rVV10 run on ordered PtS₀.₇₅Se₀.₇₅Te₀.₅ [Cm], 2D slab, 1 ML finished: cleavage energy E_cl = 0.57 J m⁻²
optPBE-vdW run on Zr₃Nb₂MoN₆ [P3m1], Ta_Nb (site 2 of 2), 1-in-8 replacement finished: DOS within ~0.4 eV of E_F = 0.408 states/eV per atom
PET-OMat-S (machine-learned potential) run on PbSnS₂ [R3̄m], Ga_Sn, 1-in-8 replacement finished: substitution energy = 0.39 eV
BEEF-vdW run on Zr₃Nb₂N₅ (100) [C2/m], 13.8 Å thin film (remark: doubtful: it includes the strain energy of another functional's geometry) finished: γ_surf = 2.46 J m⁻²
HSE06+D3 run on LaH₂Cl [R3̄m], 2D slab, 1 ML finished: cleavage energy E_cl = 0.17 J m⁻²
rVV10 run on ordered Sn₀.₅Ge₀.₅Se [P2₁/m], 2D slab, 1 ML finished: formation energy = -0.21 eV per atom
PET-MAD-S 1.6 (machine-learned potential) run on Ca₃Cd₄ [Immm] finished: mean atomic volume = 27.9 Å^3/atom
PBEsol run on MgScPt₄Si₂ [Amm2], neutral Pt_Si (6-fold site), 24-site supercell, all Δμ = 0 relative to the elemental phases finished: ΔE_f = 2.31 eV
LDA run on γ-vanadium dihydride [Fm3̄m], neutral Va_H, 24-atom simulation cell, V-rich chemical potentials finished: ΔE_f = 0.14 eV
r2SCAN+D3(BJ)-ATM run on KCd₂F₅ [Immm] (remark: doubtful) finished: harmonic average of the effective mass of holes over crystal directions = 6.550 m₀
r2SCAN+D3(BJ) run on ordered Sn₀.₅Si₀.₅SSe [P1̄] finished: mean atomic volume = 22.7 Å^3/atom
MACE-MPA-0 (machine-learned potential) run on ordered Cd₀.₅Hg₀.₃₇₅Zn₀.₁₂₅S [Pm], neutral Vac_Hg (site 1 of 3), 32-site supercell, all Δμ = 0 relative to the elemental phases finished: ΔE_f = 1.65 eV
HSE06 run on Na₂AlScTe₄ [P2/m] finished: calculated bandgap energy = 0.52 eV
LDA run on BaYb₂NiO₅ (100) [Immm], 3.7 Å thin film (remark: doubtful) finished: WF = 4.23 eV
r2SCAN run on Y₃Sc₂InN₆ (100) [C2/m], 10.0 Å thin film finished: mean NN distance = 2.161 Å, separation of the film's two opposite outermost atomic planes = 8.370 Å, shortest interatomic distance = 2.067 Å
optB88-vdW run on MgMn₂Cl₆ [C2/m], neutral Cuᵢ, 36-site supercell, all Δμ = 0 relative to the elemental phases (remark: not the ground state; doubtful: it includes the strain energy of another functional's geometry) finished: ΔE_f = 2.25 eV
HSE06 run on TaNbAsP [Cm], (010) surface, 8.4 Å film finished: WF = 4.59 eV
MS-PBEl run on ordered In₀.₇₅Al₀.₂₅P (112̄0) [R3̄m], 7.6 Å thin film finished: DOS within ~0.2 eV of E_F = 0.383 states/eV per atom
r2SCAN run on Ti₂VMo₂ (0001) [R3̄m], 9.0 Å thin film finished: WF = 3.48 eV
HISS+SOC run on CaPtH₄ (100) [Immm], 9.6 Å thin film finished: CBM depth below vacuum = 3.31 eV
PBEsol run on HfZrAg [I4mm], (110) surface, 4.5 Å film finished: DOS within ~0.2 eV of E_F = 1.478 states/eV per atom
HSE06 run on Hf₂GaN (112̄0) [R3̄m], 6.4 Å thin film finished: calculated bandgap energy = 0.00 eV
r2SCAN+D3(BJ) run on In₃Ga₄P₄As₃ [R3m], neutral Vac_Ga (next to 1 As and 3 P), 42-site supercell, all Δμ = 0 relative to the elemental phases (remark: doubtful: it includes the strain energy of another functional's geometry) finished: ΔE_f = 4.43 eV
LDA run on CaScB₄ (112̄0) [P6/mmm], 4.8 Å thin film finished: WF = 3.45 eV
LDA run on CsNa₂F₃ (010) [Immm], 6.9 Å thin film finished: CBM depth below vacuum = 1.45 eV
MACE-MPA-0 (machine-learned potential) run on BaCoNiP2 [I-4m2], (100) surface, 7.6 Å film finished: γ_surf = 0.92 J m⁻²
HSE06 run on Cu₂Sb₃ [R3̄c] finished: calculated bandgap energy = 0.00 eV
PET-MAD-S 1.6 (machine-learned potential) run on Ag5In [R3m], Hg substituting for In, 1 in 4 finished: substitution energy = -0.03 eV
AM05 run on Ni₂CuAl [I4̄m2], Co_Ni (site 1 of 2), 1-in-16 replacement finished: DOS within ~0.4 eV of E_F = 0.798 states/eV per atom, electron spin polarization in an energy window around E_F = -2.62 %, net spin magnetization integrated over the cell = 0.310 Bohr magnetons, largest atomic spin magnetic moment = 0.239 Bohr magnetons
LDA run on InSbS [C2/m], 2D slab, 4 monolayers finished: calculated bandgap energy = 1.03 eV
r2SCAN+D3(BJ) run on BaGeOsO₆ [P312], neutral Geᵢ, 27 atoms/cell finished: calculated largest energy gap near the Fermi level = 2.109 eV, calculated HOMO-LUMO energy gap ΔE_HL = 0.000 eV
HSE06 run on fergusonite lutetium niobate [C2/c], Sn_Lu, 1-in-4 replacement (remark: doubtful: a missing or small moment may come from starting with too little spin, or none) finished: calculated largest energy gap near the Fermi level = 3.097 eV, calculated HOMO-LUMO energy gap ΔE_HL = 0.000 eV